Computed values

alpha-aluminum(III) oxide (R-3c), C_Al-Zn_Al associate, charge +3, spin 3/2, about C3 symmetry, nucleus: Al with 6 O at 1.81 to 1.98 Å, 1.94 Å from the atom with the most spin, mean of 3 alike | r2SCAN on HSE06 geometries (remark: a state with opposed spins is lower; the ground state is unsure; the isotropic part lacks core polarization) | isotropic ²⁷Al hyperfine coupling a: -5.69 MHz | axial ²⁷Al hyperfine coupling b (A∥ = a + 2b): 0.43 MHz
wurtzite aluminium nitride, Y_Al-V_N associate, charge -1, spin 1, about Cs symmetry, nucleus: Al with 4 N at 1.86 to 1.90 Å, 5.32 Å from the atom with the most spin, mean of 2 alike | r2SCAN on HSE06 geometries (remark: the ground state is unsure; the isotropic part lacks core polarization) | isotropic ²⁷Al hyperfine coupling a: 16.5 MHz | axial ²⁷Al hyperfine coupling b (A∥ = a + 2b): 1.08 MHz